Calculated properties

one incorporated water molecule, molecular or as an OH pair, in amorphous In-Zn-O with atomic ratio In:Zn = 1:3, charge 0, as two hydroxyls, with O bonded to Zn at 2.00 Å, In at 2.14 Å, Zn at 2.15 Å, and O bonded to Zn at 1.94 Å, Zn at 2.02 Å, Zn at 2.10 Å by r2SCAN meta-GGA (remark: a learned potential made the glass) -> highest local vibrational mode frequency of the defect (harmonic, frozen host) 2910 cm^-1, mean atoms-in-molecules (AIM) charge of that oxygen -1.29 e
Cl occupying the oxygen site in a-Ga2O3, charge +1, as a chloride ion, with Cl bonded to Ga at 2.19 Å, Ga at 2.51 Å, Ga at 2.63 Å by r2SCAN meta-GGA (remark: a learned potential made the glass) -> highest local vibrational mode frequency of the defect (harmonic, frozen host) 330 cm^-1, Bader partial charge on that chlorine -0.61 e